DFT results

crystal  case  theory  remark  harmonic TST attempt frequency for the hop across [100] [THz]  modulus of the imaginary normal-mode frequency at the saddle-point configuration, across [100] [THz]
the Si vacancy on Sc/Si-terminated CrB-type ScSi(001)  ideal cut  r²SCAN  not checked against measurements; may include the magnetism of the slab's underside; uses lower magnetic states in which it wasn't relaxed  27  3.4